With DFT (r2SCAN), we obtain for O vacancy with added N near the amorphous HfO$_{2}$/amorphous SiO$_{2}$ interface (model 2) (0.3 Å into the amorphous HfO2 from interface 1) (remark: one site in one model; a lower structure may be missing; not checked against measurements) a reaction energy for defect passivation using N$_{2}$ molecules as source or sink of atoms, Fermi level at the middle of the amorphous HfO$_{2}$ band gap (exothermic negative) of -0.36 eV and a passivation reaction energy with NH$_{3}$ as source and 3/2 H$_{2}$ as by-product, E$_{F}$ at mid-gap of amorphous HfO$_{2}$ (negative if exothermic) of 0.63 eV.